Crystal  Space group  Case  Functional  Remark  Result
Y4Rh3Pt  P4/mmm  Pd substituting for Pt, 1 in 4  r2SCAN+SOC  -  density of states within about 0.4 eV of the Fermi level 0.470 states/eV per atom
Ba3LaSn2O9  P-3m1  -  WC  -  density of states within about 0.4 eV of the Fermi level 0.672 states/eV per atom
ordered RhIn₀.₂Al₀.₈  P4/mmm, tetragonal  -  OFR2  -  density of states within about 0.4 eV of the Fermi level 0.262 states/eV per atom
SrIrRh₂Ga₄  R3̄m, rhombohedral  neutral iridium vacancy, 32-atom cell  r2SCAN  -  density of states within about 0.4 eV of the Fermi level 0.367 states/eV per atom
Ti₄CuAl  P4/mmm, tetragonal  neutral aluminum-on-copper antisite defect, 24-atom cell  PBEsol  -  density of states within about 0.4 eV of the Fermi level 0.997 states/eV per atom
Sc₃Zn₉Al₂  C2/m, monoclinic  neutral zinc vacancy (5-fold site), 28-atom cell  HSE06  -  density of states within about 0.4 eV of the Fermi level 0.391 states/eV per atom
BaLaPd₂Sb₂  P3̄m1, trigonal  phosphorus dopant on an antimony site, 1 in 8  r2SCAN  doubtful  density of states within about 0.4 eV of the Fermi level 0.376 states/eV per atom
Au₂Ag  Pnma, orthorhombic  neutral gold vacancy (site 2 of 2), 24-atom cell  HSE06  -  density of states within about 0.4 eV of the Fermi level 0.223 states/eV per atom
UWB₄  Cmmm, orthorhombic  -  PBEsol  -  density of states within about 0.4 eV of the Fermi level 0.811 states/eV per atom; spin polarisation near the Fermi level 7.38 %; largest spin moment on one atom 0.301 μB
Hf₂TiInC  P2/m, monoclinic  gallium dopant on an indium site, 1 in 6  HSE06  -  density of states within about 0.4 eV of the Fermi level 0.456 states/eV per atom
Al₄Zr₂C₅  R3̄m, rhombohedral  chlorine dopant on a carbon site (next to 3 Al and 3 Zr), 1 in 20  AM05  -  density of states within about 0.4 eV of the Fermi level 0.145 states/eV per atom
Mn₄Ni₅PdCu₂  I4mm, tetragonal  -  N12  -  density of states within about 0.4 eV of the Fermi level 0.646 states/eV per atom; spin polarisation near the Fermi level -19.74 %; largest spin moment on one atom 3.516 μB
AgAl  Pm3̄m, cubic  -  r2SCAN+rVV10  doubtful  density of states within about 0.4 eV of the Fermi level 0.429 states/eV per atom
Zr₂Ti₂GeSi  P4mm, tetragonal  neutral argon interstitial defect, 24-atom cell  r2SCAN  -  density of states within about 0.4 eV of the Fermi level 0.662 states/eV per atom
PdPtSe₄  P2₁/c, monoclinic  -  LDA  -  density of states within about 0.4 eV of the Fermi level 0.580 states/eV per atom
Mo₃Ge₄Si₂  C2/m, monoclinic  indium dopant on a germanium site (next to 3 Ge, 5 Mo and 2 Si), 1 in 12  r2SCAN+SOC  -  density of states within about 0.4 eV of the Fermi level 0.237 states/eV per atom